DFT results

densified a-SiO2, reaction Si-O + H2 → Si-H + H-O of one molecule with one Si-O bond, single typical site: bond length 1.62 Å, Si under attack with 4 O neighbors, departing O with 2 Si neighbors and a bond angle of 137°
functional: r2SCAN+rVV10
remark: this method missed its lab check on reaction energies; the glass is a bond-switching model
ΔG of reaction at 25 °C, 1 bar per gas: 2.60 eV
ΔG of reaction at 400 °C, 1 bar per gas: 3.05 eV
ΔG of reaction at 900 °C, 1 bar per gas: 3.66 eV